First-principles data

Crystal  Symmetry  Case  Theory  Remark  Result
TaMnRuGa  F-43m  (110) surface, 8.5 Å film  PBEsol+DMFT  -  largest lasting moment of a d shell in the paramagnet 3.131 μB; largest instantaneous moment of a d shell 3.371 μB
copper manganese bismuth selenide CuMnBiSe3  P2_1/m, no. 11  -  DFT-PBEsol  not the ground state  largest spin moment on one atom 4.085 μB